Computed values

With LDA, we obtain for Nb3CN2 (space group R32, #155) a density of electronic states g(E) within roughly 0.2 eV on either side of the Fermi level of 0.424 states/eV per atom.
Calculations on Ta2WC3 (space group C2/m, #12) (+2.4% uniaxial strain along [010]) with PBEsol yield a density of electronic states g(E) within roughly 0.4 eV on either side of the Fermi level of 0.367 states/eV per atom and a longitudinal stress in uniaxial tension (+) or compression (−) of 11.05 GPa.
With PBE, we obtain for a freestanding sheet of AlI3 a mean NN distance of 2.782 angstrom, an out-of-plane distance between the outermost atoms of 3.206 angstrom, a lattice parameter a of 7.072 angstrom and an average Al-site bond length (6 nearest neighbors) of 2.782 angstrom.
Calculations on CdMg6Se3Te4 (space group R3m, #160) with LDA yield an average electron effective mass of 0.16 m_e.
With PBEsol, we obtain for GaAlNP (space group P3m1) (-2.4% uniaxial strain along [11-20]) an average strain perpendicular to the loading direction of 0.670 %.
Calculations on CuAu-ordered GaAlN2 (+3% uniaxial strain along [001], other dimensions held) with LDA yield a strain energy of 8.115 meV per atom.
Calculations on In3ScN4 (space group P3m1, #156) with MACE-MPA-0 (machine-learned potential) yield a heat of formation of -0.39 eV per atom.
With PBE, we obtain for CsTi2P2 (space group I4/mmm) (remark: doubtful) a c-axis length of 14.86 angstrom.
Calculations on Pd3GaBiS2 (space group R-3m, #166) with SevenNet-l3i5 (machine-learned potential) yield a K_0 of 47 GPa.
Calculations on MnZn3SeTe3 (space group Amm2, #38) with BLYP yield a harmonic mean of the directional hole effective masses of 0.224 m_e and a max. atomic spin moment m_s of 4.187 μB.
With WC, we obtain for Y2GeSiO7 (space group Cm) a harmonic mean of the directional hole effective masses of 2.886 m_e.
With RPBE, we obtain for Ti2N2O (space group Cmc21) an average electron effective mass of 0.97 m_e.